Simulation summary

the gas-phase reaction Zr(SH)4 → Zr(SH)3 + SH; a collision-limit estimate on PBE0-D3(BJ) (remark: not checked against measurements); maximum possible log10 k∞ at 200 °C, k∞ in s⁻¹ -22.3; maximum possible log10 k∞ at 300 °C, k∞ in s⁻¹ -15.2; maximum possible log10 k∞ at 400 °C, k∞ in s⁻¹ -10.2
wurtzite-structure AlN containing 16.7 at.% magnesium and 16.7 at.% zirconium relative to total cations, film orientation (0001), +3% biaxial strain, single quasi-random Al32Mg8Zr8N48 supercell, mono-domain; r2SCAN+rVV10 (remark: not checked against measurements); piezoelectric constant e33 3.41 C m⁻²; piezoelectric constant e31 -0.60 C m⁻²; piezoelectric constant e15 -0.10 C m⁻²; effective thin-film piezoelectric coefficient e31,f -3.15 C m⁻²
bare Ru(0001), reaction C6H18NSi2* + H2O → SiMe3(NHSiMe3) + OH* at a full inhibitor layer of hexamethyldisilazane (bound by SiMe3(NHSiMe3) → Si2C6H18N* + ½ H2; 1.9 per nm²), 1.57 nm² cell; optB88-vdW//r2SCAN+rVV10 (remark: r2SCAN+rVV10 missed its lab check on layers' densities and losses); activation energy Ea referenced to the adsorbed state 0.85 eV; ΔE‡ relative to the separated reactants 0.36 eV; largest step barrier relative to a minimum on the path 1.04 eV; adsorbed-product state energy with respect to the isolated reactants -0.34 eV; energy of the separated products relative to the separated reactants 0.74 eV; product desorption energy 1.08 eV
Dy2O3 [Ia-3, #206], arsenic on the oxygen site (As(O)); r2SCAN with HSE06 band edges (remark: the host's gap may be too narrow; this method missed its lab check; 4f levels left out); ε(+/-) − Ev 3.41 eV; Ec − ε(+/-) 2.04 eV
amorphous InGaZnO4 (cooled at 3 K/ps), Zn atom (bonded to 5 O at 1.91 to 2.45 Å), defect-free, quenched sample 1; LAK on r2SCAN geometries (remark: such values missed their lab check; a learned potential made the glass; the sign means little, as η is near 1); ⁶⁷Zn NMR quadrupolar coupling parameter C_Q 19.0 MHz
bare W(110) surface, reaction [C4H10O3P]H* + Mo(NtBu)2(NMe2)2 → [C4H10O3P]Mo(NtBu)2(NMe2)* + HNMe2 (Mo(NtBu)2(NMe2)2 = bis(tert-butylimido)bis(dimethylamido)molybdenum) at a full inhibitor layer of butylphosphonic acid (bound by BuPO3H2 → PC4H10O3* + ½ H2; 5.4 per nm²), cell footprint 1.48 nm², gas pressure set to 10 Pa; transition-state theory on rev-vdW-DF2//r2SCAN+rVV10 (remark: not checked against measurements; from a constrained structure, not a true saddle; with estimated vibrations); Ea(from adsorbed state, 250 °C) in the Arrhenius rate law 5.63 eV; log10 of the first-order rate constant for reaction of the adsorbed species, in s⁻¹, at 250 °C -45.0; log10 of the reaction probability at 250 °C -59.8
gas-phase abstraction from Zn(C2H5)2 by OH to form Zn(CH3CH)(C2H5) and H2O; ωB97X-D3(BJ); first product's Hirshfeld charge on zinc 0.45 e; new O–H bond length in the second product 0.96 Å; Mayer bond index for the O-H bond formed in the second product 1.00; O Hirshfeld charge (product 2) -0.33 e
uncovered (110) surface of SnO2 in the rutile structure, reaction Sn* + WF6(g) → [1 W in Sn's place, with 2 F adsorbed]* + SnF4(g) at a top Sn atom (originally bonded to 5 O), surface unit cell of 1.29 nm²; RPBE//r2SCAN+rVV10 (remark: not checked against measurements; sensitive to the slab's thickness); ΔE of the conversion reaction 1.42 eV